DFT results

| formula | case | theory | remark | interatomic distance in the O–O bond [angstrom] | largest harmonic vibrational wavenumber with only the defect atoms free to move [1/cm] | average partial charge of that oxygen from Bader analysis [e] |
|---|---|---|---|---|---|---|
| molecular O2 trapped interstitially in an amorphous In/Ga/Zn oxide, In:Ga:Zn = 1:2:1 | charge -2, as a peroxide ion, with O bonded to Zn at 2.10 Å, Ga at 2.11 Å, In at 2.17 Å, and O bonded to In at 2.13 Å, In at 2.26 Å | DFT-r2SCAN | a learned potential made the glass | 1.503 | 881 | -0.73 |
| interstitial O in amorphous InGaZnO4 of low density (5.53 g/cm³) | charge 0, as a peroxide ion, with O bonded to Ga at 1.86 Å, and O bonded to Zn at 2.12 Å, Zn at 2.14 Å, In at 2.22 Å | DFT-r2SCAN | a learned potential made the glass | 1.491 | 878 | -0.70 |
| molecular O2 trapped interstitially in an amorphous In/Ga/Zn oxide, In:Ga:Zn = 1:3:6 | charge -1, as a superoxide ion, with O bonded to Zn at 2.10 Å, Ga at 2.11 Å, and O bonded to Zn at 2.35 Å | DFT-r2SCAN | a learned potential made the glass | 1.325 | 1175 | -0.39 |
| O interstitial in amorphous In-Ga-O (In:Ga = 3:1) | charge 0, as a peroxide ion, with O bonded to In at 2.23 Å, In at 2.24 Å, and O bonded to In at 2.07 Å, In at 2.17 Å | DFT-r2SCAN | a learned potential made the glass | 1.458 | 931 | -0.68 |
| O2 as a molecular interstitial in an amorphous In2O3 matrix | charge -1, as a superoxide ion, with O bonded to In at 2.26 Å, In at 2.40 Å, and O bonded to In at 2.34 Å, In at 2.48 Å | DFT-r2SCAN | a learned potential made the glass | 1.314 | 1196 | -0.41 |
| O interstitial in amorphous Ga-Zn-O (Ga:Zn = 1:5) | charge 0, as a peroxide ion, with O bonded to Ga at 1.94 Å, Zn at 2.05 Å, Zn at 2.23 Å, and O bonded to Zn at 1.97 Å, Zn at 2.14 Å | DFT-r2SCAN | a learned potential made the glass | 1.503 | 849 | -0.72 |
| interstitial O in amorphous In-Ga-Zn oxide (In:Ga:Zn = 2:1:1) | charge 0, as a peroxide ion, with O bonded to In at 2.12 Å, In at 2.22 Å, and O bonded to Zn at 2.01 Å, In at 2.16 Å | DFT-r2SCAN | a learned potential made the glass | 1.473 | 902 | -0.71 |
| an interstitial O2 molecule in amorphous In-Ga-Zn oxide (In:Ga:Zn = 1:3:2) | charge 0, as a triplet O2 molecule, with O bonded to no metal, and O bonded to no metal | DFT-r2SCAN | a learned potential made the glass | 1.209 | 1549 | -0.07 |
| molecular O2 trapped interstitially in an amorphous In/Ga/Zn oxide, In:Ga:Zn = 2:1:3 | charge -2, as a peroxide ion, with O bonded to Zn at 1.96 Å, In at 2.15 Å, In at 2.59 Å, and O bonded to Zn at 2.05 Å, In at 2.24 Å | DFT-r2SCAN | a learned potential made the glass | 1.479 | 861 | -0.71 |
| an interstitial O2 molecule in amorphous In-Ga-Zn oxide (In:Ga:Zn = 10:1:1) | charge 0, as a triplet O2 molecule, with O bonded to Zn at 2.32 Å, and O bonded to no metal | DFT-r2SCAN | a learned potential made the glass | 1.216 | 1487 | -0.08 |
| an interstitial O2 molecule in amorphous Ga-Zn oxide (Ga:Zn = 2:1) | charge -1, as a superoxide ion, with O bonded to Zn at 2.22 Å, and O bonded to Ga at 2.01 Å, Zn at 2.24 Å | DFT-r2SCAN | a learned potential made the glass | 1.318 | 1187 | -0.39 |
| molecular O2 trapped interstitially in an amorphous In/Ga/Zn oxide, In:Ga:Zn = 4:1:1 | charge -2, as a peroxide ion, with O bonded to Zn at 2.03 Å, Zn at 2.13 Å, and O bonded to Ga at 1.96 Å, Ga at 2.04 Å, In at 2.38 Å | DFT-r2SCAN | a learned potential made the glass | 1.469 | 884 | -0.71 |
| an interstitial O2 molecule in amorphous In-Zn oxide (In:Zn = 1:3) | charge -1, as a superoxide ion, with O bonded to Zn at 2.13 Å, and O bonded to Zn at 2.19 Å, Zn at 2.43 Å | DFT-r2SCAN | a learned potential made the glass; in a larger cell the conduction band may take its electrons | 1.332 | 1136 | -0.42 |
| O2 as a molecular interstitial in an amorphous Ga2O3 matrix | charge -1, as a superoxide ion, with O bonded to no metal, and O bonded to Ga at 2.05 Å | DFT-r2SCAN | a learned potential made the glass; in a larger cell the conduction band may take its electrons | 1.322 | 1177 | -0.40 |
| O interstitial in amorphous In-Ga-Zn-O (In:Ga:Zn = 2:3:1) | charge 0, as a peroxide ion, with O bonded to In at 2.12 Å, In at 2.19 Å, and O bonded to Ga at 2.00 Å, Ga at 2.03 Å | DFT-r2SCAN | a learned potential made the glass | 1.465 | 921 | -0.70 |
| an interstitial O2 molecule in amorphous In-Zn oxide (In:Zn = 5:1) | charge -2, as a peroxide ion, with O bonded to In at 2.19 Å, In at 2.47 Å, and O bonded to In at 2.22 Å, In at 2.27 Å, In at 2.28 Å | DFT-r2SCAN | a learned potential made the glass | 1.489 | 828 | -0.71 |